Simulation summary

Crystal  Symmetry  Case  Functional  N(E) within ~0.4 eV of E$_F$ [states/eV per atom]
Sc$_3$RhNi$_2$Ge$_3$  Amm2  -  LDA  0.545
Ag$_2$Cu$_3$In  P3m1  neutral Cu vacancy (site 1 of 6), supercell of 48 atoms  GGA-PBEsol  0.314